Computed values

## trigonal Na3Ta2NbO9 in P-3m1, no. 164
PBE results
remark: doubtful
average electron effective mass: 0.41 m_0

## ZrSn3Se8 in P-3m1, -1.5% biaxial strain in the (0001) plane
r²SCAN results
average electron effective mass: 0.50 m_0

## ZrPtS2Se2 in P2/m
LDA results
remark: doubtful: the gap is so narrow that the bands may be inverted
average electron effective mass: 0.42 m_0

## ferroelectric NaNO2, +1.6% strain along [010], no Poisson relaxation
r²SCAN results
average electron effective mass: 2.91 m_0